## Mo(110) (clean surface), C atom (bonded to 3 H, and to 2 Mo of the surface) of intact adsorbed AlHMe2, coverage = 0.89/nm2
RPBE ΔSCF on r²SCAN+rVV10 geometries results
remark: not checked against measurements; partly dissociated, with a bond stretched by over 18%; at best metastable, as a reacted form is lower
core-level C 1s binding-energy shift (relative to C bonded to 3 H and Al in gaseous AlHMe2, after adding the adsorbate-free surface's work function): -1.09 eV

## thermal ALD of Ir on Ir(211) from Ir(C2H4)2(acac), then Si2H6, doses: 10 Pa for 2 s then 100 Pa for 10 s, with 5 s purges, acac: acetylacetonate
a mean-field microkinetic model on r²SCAN+rVV10//rev-vdW-DF2 (worse than guessing on published processes) results
remark: this model missed its lab check; every site acts as a step edge in the model; the model has no sink for the precursor's carbon, so any that stays limits growth; no growth of Ir, with solid SiC favoured; that may be false, as this functional puts deposition too far uphill
net Ir growth per cycle (100 °C): 0.00 atoms/nm²
net Ir growth per cycle (200 °C): 0.00 atoms/nm²
net Ir growth per cycle (300 °C): 0.00 atoms/nm²
net Ir growth per cycle (400 °C): 0.00 atoms/nm²

## a free-standing (01-11) film of 6 cation layers cut from hexagonal (P-3m1) La2O3, indexed on a 3.9 × 3.9 × 6.1 Å cell, 2×1 cell, with 3 HF taken up on each face per 55 Å² cell
r²SCAN+rVV10 results
remark: not checked against measurements
mean bond length of O bound to 3 cations (at the surface): 2.29 Å
mean Bader charge of O bound to 3 cations (at the surface): -1.33 e
mean bond length of O bound to 4 cations (at the surface): 2.40 Å
mean Bader charge of O bound to 4 cations (at the surface): -1.36 e
mean bond length of O bound to 5 cations (at the surface): 2.59 Å
mean Bader charge of O bound to 5 cations (at the surface): -1.38 e

## amorphous In-Ga-Zn oxide (In:Ga:Zn = 4:1:1), O atom (bonded to 1 In, 1 Ga and 1 Zn; 3.16 Å from the defect) at an O vacancy holding one H (charge -1; as H on metal; the missing O was bonded to 2 In, 1 Ga and 1 Zn; nearest metals In at 1.7 Å, Ga at 1.8 Å, Zn at 2.3 Å, In at 2.5 Å and Zn at 3.8 Å)
DFT-r2SCAN results
remark: such values missed their lab check; a learned potential made the glass; metals trap two of the electrons, and in HSE06 such forms are almost never as stable as charge +1
quadrupole coupling C_Q of ¹⁷O: 5.69 MHz
field-gradient asymmetry η: 0.17

## atomic O overlayer on θ-CuAl2(101), Al/Cu-terminated, surface cell area 1.41 nm²
RPBE//rev-vdW-DF2 results
remark: not checked against measurements; lies above a mixture of thinner and denser layers in rev-vdW-DF2
mean formation energy per adsorbate (2.1 per nm², against O2(g)): -3.57 eV
mean formation energy per adsorbate (4.3 per nm², against O2(g)): -3.50 eV

## single sulfur adatom supported on monolayer SnS2 in the 1T phase
DFT-PBEsol results
remark: the same calculation in r2SCAN+rVV10 missed its lab check on barriers
hopping diffusion barrier in the easiest direction: 0.685 eV

## Ge:Mg (Fd-3m, [Mg] = 3.4×10²⁰ cm⁻³, 0.781% of Ge sites), neutral dopants in a periodic supercell, undoped r2SCAN lattice parameters, without SOC, CBM taken at L
DFT-r2SCAN results
remark: not checked against measurements
Fermi level below the valence band edge (undoped host with as many holes in rigid bands): 0.328 eV
density of states at the Fermi level (undoped host with as many holes in rigid bands): 3.4e+21 per eV per cm³

## nitrogen interstitial close to the SiO2/Si3N4 interface, z = 1.2 Å into a-SiO2 (z = 0 at interface 1), nearest bonded atoms 1 N at q = +3 and 3 Si at q = -3
DFT-HSE06 results
remark: one site in one model; its rebonding leaves an atom further out short of a bond; the defect moves or rebonds away from this site; not converged with the cell's size; its depth differs with its charge; this method missed its lab check; includes rebonding
vertical level above valence band of amorphous Si3N4 (charge +2 to +1): 2.25 eV
relaxation energy after the vertical transition (charge +2 to +1): 1.96 eV
mass-weighted displacement ΔQ between the charge states (+2/+1): 21.2 amu^½ Å

## gaseous GaCl2(PH3), name: dichloro(phosphine)gallium
binary-encounter-Bethe (BEB) theory on G0W0 levels//ωB97X-D3(BJ) results
remark: not checked against measurements
total electron-impact ionization cross section at 10 eV: 0.257 Å²
total electron-impact ionization cross section at 12 eV: 0.920 Å²
total electron-impact ionization cross section at 15 eV: 3.12 Å²
total electron-impact ionization cross section at 20 eV: 6.88 Å²
total electron-impact ionization cross section at 30 eV: 11.5 Å²
total electron-impact ionization cross section at 50 eV: 14.8 Å²

## 4H-SiC (P63mc), F on C's site next to Si on C's site, 4H polytype, charge -1, C1 symmetry, atom: the defect's F, with 1 Si as neighbours
PBEsol at r²SCAN's lattice results
remark: the structure may be metastable in r2SCAN
single-atom (Einstein) wavenumber (stiffest axis, with all other atoms held): 627 cm-1

## heavily silicon-doped BP (F-43m, 1.3×10²¹ dopant atoms/cm³ on 3.12% of the boron sites), periodic neutral impurities, r2SCAN lattice of the undoped host, spin-orbit coupling neglected
LAK on r²SCAN geometries results
remark: not checked against measurements
dopant scattering potential for electrons (rms matrix element times cell volume, between states 0.69 Å⁻¹ apart and 0.04 eV from the band edge): 8 eV Å³

## gaseous P(tBu)Cl2, name: (tert-butyl)dichlorophosphine
G0W0@ωB97X-D3(BJ)//ωB97X-D3(BJ) results
binding energy of occupied level 1 (counted from the highest, with levels of like energy grouped): 9.5 eV
binding energy of occupied level 2 (counted from the highest, with levels of like energy grouped): 11.4 eV
binding energy of occupied level 3 (counted from the highest, with levels of like energy grouped): 11.8 eV
binding energy of occupied level 4 (counted from the highest, with levels of like energy grouped): 12.4 eV
binding energy of occupied level 5 (counted from the highest, with levels of like energy grouped): 12.7 eV
binding energy of occupied level 6 (counted from the highest, with levels of like energy grouped): 13.1 eV

## amorphous ternary oxide containing gallium and zinc in a mole ratio of 5 to 1, O atom (neighbours Ga at 1.79 Å (which has 3 O), Ga at 1.92 Å (5 O), Ga at 2.02 Å (5 O); 3.16 Å from the defect) at an O vacancy with one H 2.2 Å away (charge 0; as H on metal; the missing O was bonded to 2 Ga and 1 Zn; the metals nearest to the vacant site are Ga at 1.8 Å, Ga at 2.0 Å, Zn at 2.4 Å, Ga at 3.1 Å and Ga at 3.1 Å)
HSE06 on r²SCAN geometries results
remark: a learned potential made the glass; this form is never the stable one in HSE06
net s spin on the atom (in its PAW sphere): 0.004 electrons
net p spin on the atom (in its PAW sphere): 0.080 electrons

## Zn/Si co-substituted AlN in the layered hexagonal phase, kept flat, with cation-site fractions of 16.7% and 16.7%, respectively, ε_xx = ε_yy = -2% referred to the wurtzite phase's (0001) plane, one SQS realization, Al32Zn8Si8N48
DFT-r2SCAN results
remark: not checked against measurements
energy relative to the wurtzite film: 625.7 meV per formula unit

## wet-etch reaction in which aqueous F⁻ breaks the Si-Si bond of silicon modeled as a Si(SiH3)(OH)2-SiH3 cluster, 6 extra explicit H2O, [etchant] = 1 M, associative pathway
ωB97M-V/SMD//B3LYP-D4 results
remark: this method missed its lab check; the change with temperature is unreliable
Gibbs energy barrier at 80 °C (largest rise from the reactants or any minimum reached first): 44.9 kJ/mol
log10 of the Eyring rate per bond in s⁻¹ (80 °C, 1 mol/L of etchant): 6.2

## loss of Cl from SiH3Cl* giving SiH3* + Cl* on Si-terminated MnP-type RhSi(011), axes b < a < c, pre-dosed with 12.6 Si per nm², surface cell area 1.58 nm²
harmonic transition-state theory on rev-vdW-DF2 results
remark: this method missed its lab check on clean surfaces' barriers; the surface itself rearranges; the search may have missed a lower arrangement of the layer
log10 of the backward rate constant in s⁻¹ (300 °C, per site at unit coverages): 0.4

## bare Ge(100), with buckled dimers (p(2×2)), recoil ejection of Ge from the surface, kick 50° from the outward normal at a random open azimuth to the Ge atom, which has 3 Ge-Ge bonds to the surface and is outermost, 1.28 nm² cell at 0 K
DFT-r2SCAN results
remark: this method missed its lab check on differences between elements' cohesive energies
frozen-atom removal energy (to take neutral Ge far away with every atom frozen): 5.15 eV

## amorphous In-Ga-Zn oxide (In:Ga:Zn = 1:4:1), O atom (neighbours Ga at 1.90 Å (which has 4 O), Ga at 1.92 Å (4 O), In at 2.08 Å (4 O); 2.44 Å from the defect) at an O vacancy (charge 0; the missing O was bonded to 3 Ga; nearest metals Ga at 1.4 Å, Ga at 1.7 Å, Ga at 2.0 Å, Ga at 3.3 Å and Ga at 3.7 Å)
DFT-r2SCAN results
remark: not checked against measurements; a learned potential made the glass; includes a lasting rearrangement of the glass; with the core hole its sign may differ
initial-state O 1s binding-energy shift (relative to its element's mean in the defect-free film): 0.69 eV
initial-state O 1s binding-energy shift (relative to the same atom without the defect): 0.99 eV

## diamond cubic Si (Fd-3m), Au on Si's site next to In on Si's site, charge 0, spin 1, about C3v symmetry, nucleus: In with 3 Si at 2.54 Å and 1 Au at 2.75 Å, part of the defect, 2.75 Å from the atom with the most spin
DFT-HSE06 results
remark: the ground state is unsure; the isotropic part lacks core polarization
principal ¹¹⁵In hyperfine value (smallest in size): -55.7 MHz
principal ¹¹⁵In hyperfine value (middle in size): -55.7 MHz
principal ¹¹⁵In hyperfine value (largest in size): -68.2 MHz

## dehydrated a-SiO2 surface carrying free OH groups (1.4 per nm²) alongside strained, exposed Si atoms, Mo atom (bonded to 12 C, and to Si of the surface) of intact adsorbed Mo(C6H6)2, coverage = 0.69/nm2
PBEsol ΔSCF on r²SCAN+rVV10 geometries results
remark: not checked against measurements; one small patch, and a learned potential made the glass; the surface is metastable, as it has a lower form; less sure for a transition metal in a compound
core-level Mo 3d5/2 binding-energy shift (relative to Mo bonded to 12 C in gaseous Mo(C6H6)2): 1.75 eV

## alpha-alumina, Zr_Al-Si_Al, charge +1, spin 1/2, about C1 symmetry, nucleus: Al with 6 O at 1.84 to 1.98 Å, 3.57 Å from the atom with the most spin
r²SCAN on HSE06 geometries results
remark: this charge is never the stable one
net spin on the atom (in its Voronoi cell): 0.002 electrons

## HfO2/SiO2 dielectric stack on the (001) surface of Si0.75Ge0.25 constrained in plane to the Si lattice constant, added O atom (bonded to 1 H at 0.96 Å and 1 Si at 1.67 Å with an angle of 114°; 0.1 Å into the amorphous SiO2 from the Si0.75Ge0.25/SiO2 interface at the channel's upper face) at an O vacancy with added H and OH (charge 0; 0.2 Å into the amorphous SiO2 from the Si0.75Ge0.25/SiO2 interface at the channel's upper face) in a stack
r²SCAN ΔSCF on HSE06 geometries results
remark: atoms' shifts narrowly missed their lab check; one small model of the interface; the alloy is an ordered stand-in
core-level O 1s binding-energy shift (relative to the mean line inside the amorphous SiO2 on the channel's upper face without the defect): -0.04 eV

## amorphous Ga-Zn oxide (Ga:Zn = 1:2), O atom (of a hydroxyl; neighbours Ga at 1.87 Å (which has 4 O), Zn at 2.08 Å (4 O), Zn at 2.20 Å (4 O); H at 0.974 Å; 0.97 Å from the defect) at interstitial H (charge +1; as a hydroxyl; nearest metals Zn at 2.5 Å, Ga at 2.5 Å, Zn at 2.6 Å, Zn at 2.9 Å and Zn at 3.1 Å)
r²SCAN with a full core hole results
remark: such values missed their lab check; a learned potential made the glass
shift of the onset of the O K-edge absorption (relative to the same atom without the defect): 2.08 eV
shift of the centroid of the O K-edge absorption (relative to the same atom without the defect): 0.99 eV

## reaction Ti(CH2)(CH3)Cp2* → Ti(CH3)Cp2* + CH2* on Si/Ti-terminated Ti5Si3(0001)
rev-vdW-DF2 results
remark: the program warned about an electronic state; the barrier may be far too high, as the path may not begin at the reactant's lowest pose
Ti-C distance in the transition state (breaking bond): 3.02 Å
magnitude of the transition state's imaginary frequency (rigid slab): 85 cm-1
net Bader charge on the adsorbate in the transition state: -0.86 e
zero-point correction to the forward barrier: 0.18 eV